Sn2S3Te (space group R-3m) by PET-OMAD-S (machine-learned potential) → volume 25.1 Å³ per atom
inverse Heusler AlCoMn₂, (1 1 0) slab, slab thickness = 6.0 Å by SCAN → largest spin moment on one atom 3.808 μB
monoclinic AlInO₆Sc₂ (space group Cm) by DFT (PBEsol) → formation energy -2.95 eV per atom
rhombohedral CIn₂S (space group R3m), (112̄0) slab, slab thickness = 5.8 Å by WC → electron affinity 4.35 eV